DFT results

1. Pb2Sb2O4IBr in Pm: PBEsol (remark: doubtful) conduction-band effective mass 0.83 m₀
2. Na2PbSnCl6 in R3, [0001] axis strained by -3%, remaining dimensions unchanged: r2SCAN ε_s 19.0
3. YTaAs in I4/mmm: PBEsol lowest zone-centre optic mode frequency (negative when imaginary) 120.5 cm-1
4. PdTa2S4Se2 in C2/m: r2SCAN+D3(BJ) ⟨d_NN⟩ (Pd site, 4-fold coordination) 2.393 Å